compound  symmetry  case  method  remark  result
Pd2Al3  P-3m1  0.2 at.% excess Al  RPBE + transition-state theory with r2SCAN vibrations  the same calculation in r2SCAN missed its lab check on diffusion in compounds; a lower path may exist  Arrhenius activation energy of the c-axis mass-transport diffusion coefficient of Pd (not the tracer coefficient) at 300 °C 2.72 eV; log10 D_Pd (cm²/s) at 100 °C, ∥ c, net transport, not tracer -38.3; log10 D_Pd (cm²/s) at 300 °C, ∥ c, net transport, not tracer -25.4; log10 D_Pd (cm²/s) at 400 °C, ∥ c, net transport, not tracer -21.9
Pd2Si  P-62m  ideal stoichiometry  RPBE + transition-state theory with r2SCAN vibrations  the same calculation in r2SCAN missed its lab check on diffusion in compounds; the crystal distorts easily, so it may depend on the cell; a lower path may exist  local Arrhenius slope −k_B ∂ln D/∂(1/T) at 300 °C for net-transport, non-tracer D of Pd within the basal plane 0.86 eV